Computed values

Q: What does r²SCAN give for a Ti atom occupying a Hf lattice site next to a C atom occupying an O lattice site in monoclinic HfO₂ (charge +4, at a 3-fold site of O, C1 symmetry, local vibrational mode: the 3rd highest of 3) (remark: its lab check passed, but had no case like this; may lie within the host's longitudinal optical band)?
A: The harmonic wavenumber is 837 1/cm and the harmonic wavenumber ν̃ with the defect's carbon-12 atom replaced by carbon-13 is 833 1/cm.

Q: What does r2SCAN+rVV10 give for the band of the rock of CH3 bonded to Si (mixed with the motion of the slab's own bonds; antisymmetric Si-C stretch of CH3 bonded to Si; the 3rd highest in wavenumber of 3 such; one mode per cell) at the reacting site after the step O-H* + O-SiMe2(NMe2)* → (O)2SiMe2* + HNMe2 (earlier: SiMe2(NMe2)2 binds at O-H and loses NMe2 as HNMe2) on a-SiO₂ (4.1 OH/nm²) (1.5 nm² cell) (remark: such values missed their lab check in r2SCAN+rVV10; one small patch, and a learned potential made the glass; the product may have lower forms; less sure, as it couples to atoms that were held)?
A: The harmonic wavenumber is 691 1/cm and the harmonic band position after H → D exchange is 553 1/cm.

Q: What does HSE06 at r2SCAN's lattice give for a Si atom occupying a Ga lattice site next to a N atom occupying an O lattice site in InGaZnO₄ (P2/m) (Ga and Zn ordered in rows, charge 0, C1 symmetry, local vibrational mode: the 2nd highest of 4, mainly a stretch of O-Si) (remark: its lab check passed, but had no case like this)?
A: The harmonic wavenumber is 846 1/cm.

Task: estimate the rev-vdW-DF2 result for the band of the antisymmetric Si-H stretch of SiH3 bonded to Si (2 modes per cell) at the reacting site after the step SiH4(g) → SiH3* + H* (at two neighbouring top atoms (bare Si and bare Si)) on otherwise H-covered Si(111) (1.2 nm² cell) (remark: the product may have lower forms).
Answer: intensity-weighted band centre (harmonic) 2143 1/cm

Q: What does r²SCAN give for an O-site vacancy next to a N antisite on the O site in sinoite (Si₂N₂O) (charge +1, Cs symmetry, local vibrational mode: the 2nd highest of 2, in a phonon gap) (remark: its lab check passed, but had no case like this; the structure may be metastable in r2SCAN; may lie within the host's longitudinal optical band)?
A: The harmonic wavenumber is 797 1/cm and the harmonic frequency ω with nitrogen-15 substituted for the defect's nitrogen-14 atom is 794 1/cm.

Task: estimate the r2SCAN+rVV10 result for the band of the Si-N stretch of NH2 bonded to Si (mixed with the motion of the slab's own bonds; one mode per cell) at the reacting site after the step N-MoF5* + NH3 → N-MoF4(NH2)* + HF (earlier: MoF6 binds at N-H and loses F as HF; one surface proton had also moved) on β-Si₃N₄(0001) with NH₂ and NH coverages of 6.0 and 6.0 nm⁻² (1.5 nm² cell) (remark: such values missed their lab check in r2SCAN+rVV10; the product may have lower forms; less sure, as it couples to atoms that were held).
Answer: harmonic wavenumber 846 1/cm and harmonic band position after H → D exchange 805 1/cm

Q: What does r²SCAN give for a Zn atom occupying a Ga lattice site next to a B atom occupying a Ga lattice site in α-GaN (charge -1, C1 symmetry, local vibrational mode: the 7th highest of 8, in a phonon gap) (remark: its lab check passed, but had no case like this)?
A: The harmonic wavenumber is 461 1/cm and the harmonic wavenumber ν̃ after ¹¹B → ¹⁰B isotope substitution of the defect boron atom is 466 1/cm.

Task: estimate the ωB97X-D3(BJ) result for gaseous IrH2F⁺ (doublet, cation of: fluorodihydridoiridium).
Answer: harmonic vibrational wavenumber (mode 1 of 6, in increasing order) 542 1/cm, harmonic vibrational wavenumber (mode 2 of 6, in increasing order) 644 1/cm, harmonic vibrational wavenumber (mode 3 of 6, in increasing order) 775 1/cm, harmonic vibrational wavenumber (mode 4 of 6, in increasing order) 808 1/cm, harmonic vibrational wavenumber (mode 5 of 6, in increasing order) 2442 1/cm and harmonic vibrational wavenumber (mode 6 of 6, in increasing order) 2482 1/cm

Q: What does r²SCAN give for an O-site vacancy next to a C atom occupying an Al lattice site in sapphire (Al₂O₃) (charge +1, C1 symmetry, local vibrational mode: the 2nd highest of 2, mainly a stretch of O-C) (remark: its lab check passed, but had no case like this)?
A: The harmonic wavenumber is 1062 1/cm, the harmonic wavenumber ν̃ with the defect's carbon-12 atom replaced by carbon-13 is 1036 1/cm and the ω_harm (¹⁶O→¹⁸O, one O at 1.35 Å from defect C) is 1048 1/cm.

Task: estimate the PBEsol at r2SCAN's lattice result for C on O's site in bixbyite In2O3 (Ia-3) (charge +2, C1 symmetry, local vibrational mode: the highest of 3, mainly a stretch of O-C) (remark: its lab check passed, but had no case like this).
Answer: harmonic wavenumber 1408 1/cm

Q: What does rev-vdW-DF2 give for the band of the scissor of NH2 bonded to two Mo (one mode per cell) at the reacting site after the step NH3 → NH2* + H* (NH3 dissociates at a bond to H) on bare Mo(110) surface (1.1 nm² cell) (remark: such values missed their lab check in r2SCAN+rVV10; the product may have lower forms)?
A: The harmonic wavenumber is 1495 1/cm.

Task: estimate the RPBE at r2SCAN's lattice result for a N atom occupying a C lattice site next to a Mg atom occupying a Si lattice site in 4H-SiC (P6₃mc) (4H polytype, charge -1, Cs symmetry, local vibrational mode: the 2nd highest of 2, in a phonon gap) (remark: its lab check passed, but had no case like this).
Answer: harmonic wavenumber 705 1/cm

Q: What does r2SCAN+rVV10 give for the band of the scissor of SiH2 bonded to Si (mixed with the scissor of SiH2 bonded to two Si; one mode per cell) at the reacting site after the step Si2H6(g) → Si2H5* + H* (at the two atoms of one dimer (bare Si and bare Si)) on clean Si0.75Ge0.25(001)-2×1 (2.4 nm² cell) (remark: the product may have lower forms)?
A: The harmonic wavenumber is 896 1/cm and the harmonic band position after H → D exchange is 648 1/cm.